Simulation summary

[LAK on r2SCAN geometries] low-density a-InGaZnO4 (ρ = 5.53 g/cm³), H atom (neighbours In at 1.92 Å (which has 5 O), In at 1.95 Å (5 O); nearest O at 2.85 and 2.86 Å) at an O vacancy holding two H (charge +2; as one H on metal and a hydroxyl; the missing O was bonded to 2 In and 1 Zn; nearest metals In at 2.1 Å, In at 2.1 Å, Zn at 2.6 Å, Zn at 3.6 Å and Zn at 3.6 Å) (remark: such values missed their lab check, which had only other elements; a learned potential made the glass): quadrupole coupling C_Q of ²H = 0.061 MHz, field-gradient asymmetry η = 0.15